When TiO2 (anatase, 8 f.u.) with 4 of the Ti sites occupied by La and 2 of the O sites vacant (most stable arrangement identified, cell fully relaxed at 0 GPa) is calculated with r2SCAN+rVV10 (remark: this method missed its lab check; the rutile cell is probably only metastable; the rutile cell is partly reconstructed; the anatase cell is probably only metastable; the anatase cell is partly reconstructed; these methods wrongly put other TiO2 phases below rutile), the energy relative to the rutile phase is -226.4 meV per formula unit.

When Pb-doped brookite TiO2 (1 Pb on Ti sites and 1 oxygen vacancy per 16 f.u.) (most stable arrangement identified, cell fully relaxed at 0 GPa) is calculated with HSE06 on r2SCAN+rVV10 geometries (remark: the same calculation in r2SCAN+rVV10 missed its lab check; the rutile cell is partly reconstructed; the rutile cell can't hold a distortion that may lower it; the brookite cell is partly reconstructed; these methods wrongly put other TiO2 phases below rutile; the brookite cell's phonons weren't tested), the energy relative to the rutile phase is -65.4 meV per formula unit.

We ran PBEsol on an anatase cell of 16 TiO2 units in which lanthanum replaces 1 of the titanium atoms and fluorine replaces 1 of the oxygen atoms (most stable arrangement identified, cell fully relaxed at 0 GPa) (remark: the same calculation in r2SCAN+rVV10 missed its lab check; the rutile cell is partly reconstructed; the rutile cell can't hold a distortion that may lower it; these methods wrongly put other TiO2 phases below rutile) and found that its energy relative to the rutile phase is -79.8 meV per formula unit.

When TiO2 (anatase, 8 f.u. cell, 5 Ge in place of Ti) (one SQS supercell, lattice and ions fully relaxed) is calculated with LDA (remark: the same calculation in r2SCAN+rVV10 missed its lab check; these methods wrongly put other TiO2 phases below rutile), the energy relative to the rutile phase is 127.3 meV per formula unit.

When α-PbO2-type TiO2 with 1 Ge for Ti in 16 formula units (stress-free) is calculated with LDA (remark: the same calculation in r2SCAN+rVV10 missed its lab check; these methods wrongly put other TiO2 phases below rutile; the α-PbO2-type cell's phonons weren't tested), the energy relative to the rutile phase is -25.8 meV per formula unit.

We ran LDA on beryllium-doped anatase TiO2 (16 f.u. cell, 1 Ti → Be, 1 additional Be inserted interstitially) (most stable arrangement identified, cell fully relaxed at 0 GPa) (remark: the same calculation in r2SCAN+rVV10 missed its lab check; the rutile cell is partly reconstructed; the rutile cell can't hold a distortion that may lower it; these methods wrongly put other TiO2 phases below rutile) and found that its energy relative to the rutile phase is 52.9 meV per formula unit.

We ran PBEsol on brookite TiO2 alloyed with Sn on the Ti sublattice (3 Sn per 8 formula units) (one SQS supercell, lattice and ions fully relaxed) (remark: the same calculation in r2SCAN+rVV10 missed its lab check; these methods wrongly put other TiO2 phases below rutile; the brookite cell's phonons weren't tested) and found that its energy relative to the rutile phase is 25.5 meV per formula unit.

When Ga-substituted, oxygen-deficient TiO2 (α-PbO2 type, 2 Ti replaced and 1 O removed per 16 f.u.) (most stable arrangement identified, cell fully relaxed at 0 GPa) is calculated with r2SCAN+rVV10 (remark: this method missed its lab check; these methods wrongly put other TiO2 phases below rutile; the α-PbO2-type cell's phonons weren't tested), the energy relative to the rutile phase is 8.9 meV per formula unit.

We ran r2SCAN+rVV10 on Sr-doped brookite TiO2 (1 Sr on Ti sites and 1 oxygen vacancy per 8 f.u.) (most stable arrangement identified, cell fully relaxed at 0 GPa) (remark: this method missed its lab check; the brookite cell is partly reconstructed; these methods wrongly put other TiO2 phases below rutile; the brookite cell's phonons weren't tested) and found that its energy relative to the rutile phase is -55.9 meV per formula unit.

When an anatase cell of 8 TiO2 units in which dysprosium replaces 1 of the titanium atoms and fluorine replaces 1 of the oxygen atoms (most stable arrangement identified, cell fully relaxed at 0 GPa) is calculated with PBEsol (remark: the same calculation in r2SCAN+rVV10 missed its lab check; the anatase cell is probably only metastable; these methods wrongly put other TiO2 phases below rutile), the energy relative to the rutile phase is -80.3 meV per formula unit.

When TiO2 (anatase, 8 f.u.) with 2 of the Ti sites occupied by Al and 1 of the O sites vacant (most stable arrangement identified, cell fully relaxed at 0 GPa) is calculated with r2SCAN+rVV10 (remark: this method missed its lab check; a lower form of the rutile cell exists; the anatase cell is partly reconstructed; a lower form of the anatase cell exists; these methods wrongly put other TiO2 phases below rutile), the energy relative to the rutile phase is -49.4 meV per formula unit.

We ran LDA on TiO2 (anatase, 8 f.u.) with 2 of the Ti sites occupied by Sr and 2 of the O sites vacant (most stable arrangement identified, cell fully relaxed at 0 GPa) (remark: the same calculation in r2SCAN+rVV10 missed its lab check; the rutile cell is probably only metastable; the rutile cell is partly reconstructed; functionals give different forms of the rutile cell; the anatase cell is probably only metastable; the anatase cell is partly reconstructed; these methods wrongly put other TiO2 phases below rutile) and found that its energy relative to the rutile phase is -67.3 meV per formula unit.

We ran HSE06 on r2SCAN+rVV10 geometries on brookite TiO2 alloyed with Zr on the Ti sublattice (1 Zr per 8 formula units) (stress σ = 0) (remark: the same calculation in r2SCAN+rVV10 missed its lab check; these methods wrongly put other TiO2 phases below rutile; the brookite cell's phonons weren't tested) and found that its energy relative to the rutile phase is -49.4 meV per formula unit.

When brookite TiO2 alloyed with Ge on the Ti sublattice (6 Ge per 8 formula units) (one SQS supercell, lattice and ions fully relaxed) is calculated with HSE06 on r2SCAN+rVV10 geometries (remark: the same calculation in r2SCAN+rVV10 missed its lab check; these methods wrongly put other TiO2 phases below rutile; the brookite cell's phonons weren't tested), the energy relative to the rutile phase is 96.0 meV per formula unit.

We ran HSE06 on r2SCAN+rVV10 geometries on α-PbO2-type TiO2 with 1 La for Ti and 1 Cl for O in 8 formula units (lowest arrangement found, stress-free) (remark: the same calculation in r2SCAN+rVV10 missed its lab check; the α-PbO2-type cell is partly reconstructed; these methods wrongly put other TiO2 phases below rutile; the α-PbO2-type cell's phonons weren't tested) and found that its energy relative to the rutile phase is 56.0 meV per formula unit.

We ran HSE06 on r2SCAN+rVV10 geometries on brookite TiO2 alloyed with Si on the Ti sublattice (1 Si per 16 formula units) (stress σ = 0) (remark: the same calculation in r2SCAN+rVV10 missed its lab check; these methods wrongly put other TiO2 phases below rutile; the brookite cell's phonons weren't tested) and found that its energy relative to the rutile phase is -33.6 meV per formula unit.

We ran r2SCAN+rVV10 on the α-PbO2 phase of TiO2 with 4 tellurium in place of titanium per 8 formula units (one SQS supercell, lattice and ions fully relaxed) (remark: this method missed its lab check; functionals give different forms of the rutile cell; functionals give different forms of the α-PbO2-type cell; these methods wrongly put other TiO2 phases below rutile; the α-PbO2-type cell's phonons weren't tested) and found that its energy relative to the rutile phase is -113.7 meV per formula unit.

We ran PBEsol on α-PbO2-type TiO2 with 1 Ba for Ti and 1 O vacancy in 12 formula units (lowest arrangement found, stress-free) (remark: the same calculation in r2SCAN+rVV10 missed its lab check; the rutile cell is probably only metastable; the rutile cell is partly reconstructed; the rutile cell can't hold a distortion that may lower it; the α-PbO2-type cell is probably only metastable; the α-PbO2-type cell is partly reconstructed; these methods wrongly put other TiO2 phases below rutile; the α-PbO2-type cell's phonons weren't tested) and found that its energy relative to the rutile phase is -94.0 meV per formula unit.

We ran HSE06 on r2SCAN+rVV10 geometries on the α-PbO2 phase of TiO2 with 2 germanium in place of titanium per 8 formula units (one SQS supercell, lattice and ions fully relaxed) (remark: the same calculation in r2SCAN+rVV10 missed its lab check; these methods wrongly put other TiO2 phases below rutile; the α-PbO2-type cell's phonons weren't tested) and found that its energy relative to the rutile phase is -10.5 meV per formula unit.

When an anatase cell of 8 TiO2 units in which tungsten replaces 1 of the titanium atoms and nitrogen replaces 2 of the oxygen atoms (most stable arrangement identified, cell fully relaxed at 0 GPa) is calculated with PBEsol (remark: the same calculation in r2SCAN+rVV10 missed its lab check; these methods wrongly put other TiO2 phases below rutile), the energy relative to the rutile phase is -70.1 meV per formula unit.

We ran r2SCAN+rVV10 on the α-PbO2 phase of TiO2 with 1 silicon in place of titanium per 8 formula units (stress σ = 0) (remark: this method missed its lab check; these methods wrongly put other TiO2 phases below rutile; the α-PbO2-type cell's phonons weren't tested) and found that its energy relative to the rutile phase is -27.9 meV per formula unit.

We ran r2SCAN+rVV10 on beryllium-doped TiO2 anatase with interstitial hydrogen (1 Be in place of Ti and 2 H_int in 8 formula units) (most stable arrangement identified, cell fully relaxed at 0 GPa) (remark: this method missed its lab check; the rutile cell is partly reconstructed; these methods wrongly put other TiO2 phases below rutile) and found that its energy relative to the rutile phase is 64.4 meV per formula unit.

When α-PbO2-type TiO2 with 1 Al for Ti and 1 Sb for Ti in 16 formula units (lowest arrangement found, stress-free) is calculated with r2SCAN+rVV10 (remark: this method missed its lab check; these methods wrongly put other TiO2 phases below rutile; the α-PbO2-type cell's phonons weren't tested), the energy relative to the rutile phase is -8.5 meV per formula unit.

When TiO2 (anatase, 8 f.u.) with 2 of the Ti sites occupied by Mg and 2 of the O sites vacant (most stable arrangement identified, cell fully relaxed at 0 GPa) is calculated with HSE06 on r2SCAN+rVV10 geometries (remark: the same calculation in r2SCAN+rVV10 missed its lab check; the rutile cell is probably only metastable; the anatase cell is probably only metastable; the anatase cell is partly reconstructed; these methods wrongly put other TiO2 phases below rutile), the energy relative to the rutile phase is -259.9 meV per formula unit.